According to r2SCAN meta-GGA, the (001) surface of Nd4Ni3Ga (Pmm2) (slab: large) has an adsorption energy of O by r2SCAN of -1.90 eV.